crystal	case	theory	remark	height above the adsorbate-free surface's top heavy atom [Å]
α-cristobalite SiO2(101) with 2.4 OSiMe3 and 2.4 OH per nm²	Cl atom (bonded to Ta; Cl-Ta 2.32 Å; one of 4 alike) of intact adsorbed TaCl5, coverage 0.61 per nm²	r²SCAN+rVV10	one of several forms of this termination	-1.5
amorphous InGaZnO4 with 6.9 OH per nm²	Cl atom (bonded to Ta; Cl-Ta 2.29 Å; one of 2 alike) of intact adsorbed TaCl5, coverage 0.86 per nm²	r²SCAN+rVV10	one small patch, and a learned potential made the glass; the surface is metastable, as it has a lower form; at best metastable, as a reacted form is lower; a bond of the surface opens	2.8
bare RuAl(110)	Pt atom (bonded to 3 C, and to 2 Al and 2 Ru of the surface) of intact adsorbed Pt(MeCp)Me3, coverage 1.00 per nm²	r²SCAN+rVV10	partly dissociated, with a bond stretched by over 18%; at best metastable, as a reacted form is lower	2.0
clean Mo(110)	C atom (bonded to 3 C and Ru; C-C 1.41 to 1.50 Å, C-Ru 2.20 Å; one of 2 alike) of intact adsorbed (2,4-dimethylpentadienyl)(ethylcyclopentadienyl)ruthenium, coverage = 0.89/nm2	r²SCAN+rVV10	partly dissociated, with a bond stretched by over 18%	3.2
NiSi(010) (clean surface, Pnma indexing, b = shortest axis)	F atom (bonded to W; F-W 1.87 Å) of intact adsorbed WF6, coverage = 0.89/nm2	r²SCAN+rVV10	the thin slab distorts; the surface is metastable, as it has a lower form; partly dissociated, with a bond stretched by over 18%; at best metastable, as a reacted form is lower	3.8
bare Si(100) in the p(2×2) buckled-dimer reconstruction	C atom (bonded to O and W; C-O 1.14 Å, C-W 2.06 Å; one of 3 alike) of intact adsorbed W(CO)6, coverage = 0.85/nm2	r²SCAN+rVV10	at best metastable, as a reacted form is lower	3.8
pristine monoclinic HfO$_2$($\bar{1}$11)	F atom (bonded to Mo; F-Mo 1.84 Å) of intact adsorbed MoF6, coverage = 0.76/nm2	r²SCAN+rVV10	at best metastable, as a reacted form is lower	2.9
Ru(0001), with a quarter layer of O in hcp hollows (2×2)	N atom (bonded to 2 C and Mo; N-C 1.46 Å, N-Mo 1.96 Å) of intact adsorbed Mo(NMe2)4, coverage 0.99 per nm²	r²SCAN+rVV10	partly dissociated, with a bond stretched by over 18%	2.4
NiAl(110) (clean surface)	F atom (bonded to W, and to Al of the surface; F-W 2.18 Å, F-surface Al 1.80 Å; one of 2 alike) of intact adsorbed WF6, coverage = 1.08/nm2	r²SCAN+rVV10	partly dissociated, with a bond stretched by over 18%; may be in another magnetic state; at best metastable, as a reacted form is lower	1.8
clean α-Al$_2$O$_3$(0001) slab	F atom (bonded to Mo; F-Mo 1.85 Å) of intact adsorbed MoF6, coverage = 0.73/nm2	r²SCAN+rVV10	partly dissociated, with a bond stretched by over 18%; at best metastable, as a reacted form is lower; a bond of the surface opens	4.1
clean W(110)	Mo atom (bonded to 2 O and 2 Cl, and to 2 W of the surface) of intact adsorbed MoO2Cl2, coverage = 0.88/nm2	r²SCAN+rVV10	partly dissociated, with a bond stretched by over 18%; at best metastable, as a reacted form is lower	2.0
p(2×2)-O/Ir(111) (0.25 ML, fcc hollow)	F atom (in C4F5; bonded to C; F-C 1.37 Å; one of 4 alike) of reacted hexafluorobutadiene (split into F (on Ir) and C4F5 (on Ir and O)), coverage = 0.98/nm2	r²SCAN+rVV10	other products may be lower	1.5